According to r2SCAN, Fe2VSi [Fm-3m] has a largest atomic magnetic moment of 1.45 μB, a saturation magnetic polarisation J_s of 0.00 T and an absolute value of the spin polarization at E_F of 0.00 %.

According to r2SCAN, LiPd2O4 [I41/amd] (remark: the magnetic order is undecided) has a largest atomic magnetic moment of 0.28 μB, a saturation magnetic polarisation J_s of 0.00 T, an absolute value of the spin polarization at E_F of 0.00 % and an energetic preference for ferromagnetism over the lowest-lying alternative ordering of -3 meV per magnetic atom.

According to r2SCAN+rVV10, V3In2Cl8 [P63/mmc] (remark: the magnetic order is undecided) has a largest atomic magnetic moment of 2.44 μB, a saturation magnetic polarisation J_s of 0.00 T and an energetic preference for ferromagnetism over the lowest-lying alternative ordering of -37.9 meV per magnetic atom.

At the r2SCAN+U+rVV10 level, Co3Mn4O14 [Cc] (remark: the magnetic order is undecided) shows a largest atomic magnetic moment of 2.66 μB, a saturation magnetic polarisation J_s of 0.68 T and an energetic preference for ferromagnetism over the lowest-lying alternative ordering of 0.0 meV per magnetic atom.